Computed values

[AM05+SOC] tetragonal MgPt2Ga in I4/mmm (remark: doubtful: it includes the strain energy of another functional's geometry): formation energy = -0.70 eV per atom
[r2SCAN meta-GGA] tetragonal Mg2ScNi3 in P4/mmm: lowest optical phonon at the zone centre (negative if imaginary) = 116.8 cm⁻¹
[r²SCAN+D3(BJ)] orthorhombic AgHg2GaSe2S2 in Fmm2: electron effective mass = 0.05 electron masses
[HSE06 hybrid DFT] hexagonal LiVTe2 in P6_3/mmc (remark: without LO-TO splitting): highest zone-center phonon = 346 cm⁻¹
[PET-MAD-S 1.6 (machine-learned potential)] rock-salt ScN in Fm-3m, +1.5% uniaxial strain along [111]: lowest optical phonon at the zone centre (negative if imaginary) = 353.2 cm⁻¹
[DFT (PBEsol)] Cs2AgBiCl6 double perovskite in Fm-3m, -2.4% biaxial strain in the (001) plane, other dimensions held: energy relative to the unstrained cell = 8.603 meV/atom, mean in-plane stress, positive in tension = -2.054 GPa
[MACE-MPA-0 (machine-learned potential)] cubic MgGa2Se4 in Fd-3m: shear modulus (Hill average) = 18.59 GPa, Young's modulus (Hill average) = 50.70 GPa, elastic constant C11 = 70.09 GPa, elastic constant C12 = 57.67 GPa, elastic constant C44 = 37.15 GPa, Poisson's ratio (Hill average) = 0.363
[r2SCAN meta-GGA] tetragonal SrZnGaN in P4/nmm: phonon-limited resistivity at 300 K = 15.9 μΩ cm